amorphous In-Zn oxide (In:Zn = 2:1), O atom (bonded to 3 In at 2.04 to 2.12 Å), defect-free, quenched sample 6 by LAK on r2SCAN geometries (remark: such values missed their lab check; a learned potential made the glass) -> ¹⁷O quadrupole coupling constant (C_Q) 4.72 MHz
amorphous In-Ga-Zn oxide (In:Ga:Zn = 4:1:1), O atom (bonded to 4 In; 2.92 Å from the defect) at an O vacancy with one H 2.5 Å away (charge -1; as H on metal; the missing O was bonded to 4 In; the metals nearest to the vacant site are In at 1.9 Å, In at 2.0 Å, In at 2.0 Å, In at 2.4 Å and In at 3.7 Å) by HSE06 on r2SCAN geometries (remark: such values missed their lab check; a learned potential made the glass; the structure isn't a minimum in HSE06; it may ionize in a larger cell; metals trap two of the electrons, and in HSE06 such forms are almost never as stable as charge +1; includes a lasting rearrangement of the glass) -> ¹⁷O quadrupole coupling constant (C_Q) 2.53 MHz
amorphous In-Ga-O with In:Ga = 2:1, O atom (bonded to 4 In at 2.17 to 2.22 Å), melt-quench model no. 5, without defects by r2SCAN with semicore states (remark: such values missed their lab check; a learned potential made the glass; the sign means little, as η is near 1) -> ¹⁷O quadrupole coupling constant (C_Q) -1.10 MHz
amorphous Ga-Zn-O with Ga:Zn = 1:2, O atom (bonded to 1 Ga and 2 Zn; to 1 Ga and 3 Zn without the defect; 3.58 Å from the defect) at an O vacancy holding one H (charge -1; as H on metal; the missing O was bonded to 3 Ga; nearest metals Ga at 1.5 Å, Ga at 1.9 Å, Ga at 2.0 Å, Zn at 2.5 Å and Zn at 3.4 Å) by r2SCAN meta-GGA (remark: such values missed their lab check; a learned potential made the glass; it may ionize in a larger cell; metals trap two of the electrons, and in HSE06 such forms are almost never as stable as charge +1) -> ¹⁷O quadrupole coupling constant (C_Q) 4.05 MHz, quadrupole asymmetry parameter η 0.77
a-InGaZnO4 model prepared by cooling at 3 K/ps, O atom (bonded to 2 In and 2 Zn; to 1 In and 2 Zn without the defect; 2.53 Å from the defect) at an O vacancy with one H 2.2 Å away (charge -1; as H on metal; the missing O was bonded to 1 In, 1 Ga and 2 Zn; the metals nearest to the vacant site are Ga at 1.7 Å, Zn at 1.8 Å, Zn at 2.3 Å, In at 2.4 Å and Zn at 2.9 Å) by HSE06 on r2SCAN geometries (remark: such values missed their lab check; a learned potential made the glass; metals trap two of the electrons, and in HSE06 such forms are almost never as stable as charge +1) -> ¹⁷O quadrupole coupling constant (C_Q) -3.46 MHz
amorphous Ga-Zn-O with Ga:Zn = 5:1, O atom (neighbours Ga at 1.87 Å (which has 4 O), Ga at 1.92 Å (4 O), Ga at 1.92 Å (4 O); 2.08 Å from the defect) at an O vacancy (charge +2; the missing O was bonded to 4 Ga; nearest metals Ga at 2.0 Å, Ga at 2.1 Å, Ga at 2.3 Å, Ga at 2.4 Å and Ga at 3.6 Å) by r2SCAN meta-GGA (remark: such values missed their lab check; a learned potential made the glass) -> ¹⁷O quadrupole coupling constant (C_Q) 7.43 MHz, quadrupole asymmetry parameter η 0.17
amorphous In-Zn-O with In:Zn = 1:3, O atom (bonded to 1 In and 3 Zn; 3.56 Å from the defect) at interstitial H (charge -1; as a hydroxyl; nearest metals Zn at 2.5 Å, Zn at 2.6 Å, Zn at 2.7 Å, Zn at 2.7 Å and In at 2.9 Å) by HSE06 on r2SCAN geometries (remark: such values missed their lab check; a learned potential made the glass; it may ionize in a larger cell; metals trap two of the electrons, and in HSE06 such forms are almost never as stable as charge +1; includes a lasting rearrangement of the glass) -> ¹⁷O quadrupole coupling constant (C_Q) 2.66 MHz
amorphous Ga-Zn oxide (Ga:Zn = 1:5), O atom (bonded to 1 Ga and 3 Zn at 1.89 to 2.10 Å), defect-free, quenched sample 7 by LAK on r2SCAN geometries (remark: such values missed their lab check; a learned potential made the glass) -> ¹⁷O quadrupole coupling constant (C_Q) -1.58 MHz
amorphous In-Ga-O with In:Ga = 1:2, O atom (bonded to 3 Ga; 2.87 Å from the defect) at an O vacancy holding one H (charge -1; as H on metal; the missing O was bonded to 3 Ga; nearest metals Ga at 2.0 Å, Ga at 2.0 Å, Ga at 2.6 Å, In at 3.2 Å and Ga at 3.3 Å) by r2SCAN meta-GGA (remark: such values missed their lab check; a learned potential made the glass; metals trap two of the electrons, and in HSE06 such forms are almost never as stable as charge +1) -> ¹⁷O quadrupole coupling constant (C_Q) 5.82 MHz, quadrupole asymmetry parameter η 0.31
amorphous In-Zn-O with In:Zn = 1:1, O atom (bonded to 3 In; 2.57 Å from the defect) at interstitial H (charge -1; as a hydroxyl; nearest metals In at 2.6 Å, In at 2.7 Å, In at 3.2 Å, In at 3.2 Å and In at 3.4 Å) by HSE06 on r2SCAN geometries (remark: such values missed their lab check; a learned potential made the glass; it may ionize in a larger cell; metals trap two of the electrons, and in HSE06 such forms are almost never as stable as charge +1) -> ¹⁷O quadrupole coupling constant (C_Q) 5.26 MHz
amorphous In-Ga-O with In:Ga = 1:5, O atom (bonded to 1 In and 2 Ga; 3.75 Å from the defect) at an O vacancy (charge +2; the missing O was bonded to 3 Ga; nearest metals Ga at 2.2 Å, Ga at 2.3 Å, Ga at 2.3 Å, Ga at 3.4 Å and In at 3.4 Å) by r2SCAN meta-GGA (remark: such values missed their lab check; a learned potential made the glass) -> ¹⁷O quadrupole coupling constant (C_Q) 5.92 MHz, quadrupole asymmetry parameter η 0.27
amorphous Ga-Zn-O with Ga:Zn = 2:1, O atom (bonded to 2 Ga and 1 Zn; 2.47 Å from the defect) at interstitial H (charge -1; as H on metal; nearest metals Ga at 1.6 Å, Zn at 2.1 Å, Ga at 2.3 Å, Ga at 2.9 Å and Ga at 3.1 Å) by LAK on r2SCAN geometries (remark: such values missed their lab check; a learned potential made the glass; usually not the lowest form at this charge; includes a lasting rearrangement of the glass) -> ¹⁷O quadrupole coupling constant (C_Q) 4.99 MHz